LC-ωPBE-D3(BJ)/SMD//B3LYP-D4 gives P–O scission by HF2⁻(aq) in PO(OH)2-OSi(OH)3 (PSG cluster model) (3 further explicit waters, etchant at 1 mol/L, associative path) (remark: this method missed its lab check) a free energy of the pre-reaction complex with respect to the isolated reactants at 25 °C of -25.4 kJ/mol, a first transition-state free energy with respect to infinitely separated reactants (phosphorus–fluorine bond formation and hydrogen transfer, 25 °C) of 81.9 kJ/mol, a ΔG(INT) vs. separated reactants (adduct, 25 °C) of 62.0 kJ/mol, a ΔG(separated reactants → TS2) for P–O bond cleavage with 3 transfers of H at 25 °C of 84.5 kJ/mol and a G_rel of the product complex (25 °C, reference: infinitely separated reactants) of -14.3 kJ/mol.
transition-state theory on optB88-vdW//r²SCAN+rVV10 gives tetrakis(dimethylamido)hafnium adsorbed on a full inhibitor layer of 1-hexyne (bound by BuCCH → C6H9* + ½ H2; 6.3 per nm²) on clean Ru(0001) (1.57 nm² cell) (remark: not checked against measurements; with estimated vibrations) a lg(k_des/s⁻¹), molecular desorption, T = 150 °C of 10.7 and a lg(k_des/s⁻¹), molecular desorption, T = 250 °C of 12.4.
r2SCAN gives an isolated 1.09 nm thick (110) slab of iridium (#225) (8 atomic layers, with 9.5 N atoms/nm² adsorbed in an ordered layer on the top face, 300 K, current along [1-10], by projection on atomic spheres) (remark: the adsorbed layer is unstable against desorbing as molecules) a ballistic conductance projected onto the N adsorbate, normalized to the total of 1.5 %, a fraction of the ballistic conductance carried by layer 1 from the top of 11.1 %, a fraction of the ballistic conductance carried by layer 2 from the top of 12.6 %, a fraction of the ballistic conductance carried by layer 3 from the top of 13.4 %, a fraction of the ballistic conductance carried by layer 4 from the top of 10.5 % and a fraction of the ballistic conductance carried by layer 5 from the top of 10.4 %.
HSE06 ΔSCF gives a Hf atom (bonded to 3 O at 1.97 to 2.11 Å and 3 N at 2.24 to 2.31 Å; 0.5 Å into the amorphous HfO2 from the interface at the N face (000-1) of GaN) in a stack of GaN(0001)–HfO2 interface structure (remark: atoms' shifts narrowly missed their lab check; one small model of the interface; the frozen core made Hf's shifts 21% too large in test molecules) a hafnium 4f binding energy minus its average over the interior of the amorphous HfO2 layer of -0.29 eV.
r²SCAN ΔSCF on r²SCAN+rVV10 geometries predicts that an O atom (in C3H7O; bonded to C, and to Al of the surface) of reacted iPrOH (split into C3H7O (on Al) and H (on N)) on clean AlN(10-10) (coverage 1.08 per nm²) (remark: not checked against measurements; other products may be lower) has a core-level O 1s binding-energy shift (relative to O bonded to H and C in gaseous iPrOH) of -3.07 eV, an initial-state part of the O 1s shift (relative to O bonded to H and C in gaseous iPrOH) of -1.02 eV and a final-state (screening) part of the O 1s shift (relative to O bonded to H and C in gaseous iPrOH) of -2.05 eV.
r²SCAN + SOC + Boltzmann transport gives Au3Cd (Pm-3m) (remark: the same calculation in r2SCAN missed its lab check) an electron-phonon resistivity ρe-ph at T = 295 K of 7.62 uOhm cm, an electron-phonon resistivity ρe-ph at T = 373 K of 9.67 uOhm cm and an electron-phonon resistivity ρe-ph at T = 673 K of 17.5 uOhm cm.
rev-vdW-DF2 predicts that TMA on the clean NiAl(110) surface (coverage 1.08 per nm², intact) (remark: the same calculation in r2SCAN+rVV10 missed its lab check; counts from the monomer, though the vapour can be largely dimers) has an adsorption energy E_ads (negative = exothermic) of -0.90 eV.
r2SCAN gives LaPt (Cmcm) (remark: not checked against measurements) an areal ballistic conductance for transport normal to the (111) plane of 0.726 ×10¹⁵ S/m² and an average Sharvin conductance per unit area over all plane orientations of 0.676 ×10¹⁵ S/m².
ωB97M-V//ωB97X-D3(BJ) predicts that gas-phase elimination of atomic hydrogen from GaHF⁺ yielding GaF⁺ (remark: not checked against measurements) has a fragmentation energy at 0 K of 3.49 eV.
RPBE//rev-vdW-DF2 predicts that H2* + O* → OH* + H* on the silicon-terminated (110) surface of Mo3Si (remark: not checked against measurements) has a reaction energy at infinite separation of the adsorbed species of -0.05 eV.
transition-state theory on r²SCAN+rVV10 gives the reaction [C6H5N]H* + MoCp2H2 → [C6H5N]MoH(C5H5)2* + H2 (MoCp2H2 = bis(cyclopentadienyl)dihydridomolybdenum) at a full inhibitor layer of aniline (bound by aniline + OH* → C6H6N* + H2O; 4.5 per nm²) on amorphous Al2O3 with 7.2 OH per 100 Å² of surface (1.11 nm² cell, gas at 10 Pa) (remark: not checked against measurements; from a constrained structure, not a true saddle; one patch of a glass that a learned potential made; the slab has a lower form; with estimated vibrations) an Arrhenius activation energy referenced to the adsorbed state at 250 °C of 6.37 eV, a lg(A/s⁻¹) for the forward reaction of the adsorbed reactant, T = 250 °C of 12.3, a log k (base 10, k in s⁻¹) for the surface reaction from the adsorbed state at 250 °C of -49.1 and a log10 of the reactive uptake coefficient at 250 °C of -62.4.
rev-vdW-DF2 gives HBr adsorbed on TiN(111) with O occupying all sites of the next N layer (coverage 1.08 per nm², intact) (remark: not checked against measurements; an idealized termination) an adsorption energy E_ads (negative = exothermic) of -0.17 eV.
PBEsol ΔSCF on r²SCAN+rVV10 geometries predicts that a surface Co atom (bonded to 7 Si, and to I of the adsorbate; 0.4 Å below the adsorbate-free surface's top heavy atom) beside intact adsorbed SiH2I2 on CoSi2(111) without adsorbates, its outer trilayer consisting of one Co plane between two Si planes (coverage 0.91 per nm²) (remark: its lab check passed, but had no case like this; at best metastable, as a reacted form is lower) has a ΔEB(Co 2p3/2) relative to the substrate line of -0.32 eV.
CCSD(T)//ωB97X-D3(BJ) gives the gas-phase dissociative electron attachment e⁻ + CH2FCN → CH2CN⁻ + F (parent molecule: fluoroacetonitrile) (remark: not checked against measurements) a 0 K thermochemical limit for the reaction of 2.67 eV.
r²SCAN+rVV10 predicts that the reaction O-H* + Ru(EtCp)2 → O-Ru(EtCp)* + EtCpH (Ru(EtCp)2 = bis(ethylcyclopentadienyl)ruthenium) at a full inhibitor layer of bis(dimethylamino)dimethylsilane (bound by SiMe2(NMe2)2 + H* → SiC4H12N* + C2H7N; 3.1 per nm²) on amorphous Ta2O5 with 4.7 OH per 100 Å² of surface (1.27 nm² cell) (remark: not checked against measurements; from a constrained structure, not a true saddle; one patch of a glass that a learned potential made; the slab has a lower form) has an ETS relative to the separated reactants of 5.66 eV, an activation energy from the adsorbed state of 6.30 eV and a transition-state destabilization by the inhibitor (positive if raised), inhibited minus uninhibited surface at their respective best sites of 5.53 eV.
HISS predicts that self-trapped holes (a peroxide at charge +2) in amorphous InGaZnO4 (cooled at 3 K/ps) (on atoms within a few Å of an O site at the top of the valence band, originally bonded to Ga at 1.86 Å, Zn at 1.88 Å, In at 2.10 Å, Zn at 2.15 Å) (remark: a learned potential made the glass; not checked against measurements, and a related check on crystals missed; a single hole may be bound too weakly; one site in one model) has a (2+/+) charge transition level below the CBM of 1.39 eV, a (+/0) charge transition level below the CBM of 2.81 eV, a (2+/+) charge transition level above the VBM of 2.11 eV and a (+/0) charge transition level above the VBM of 0.69 eV.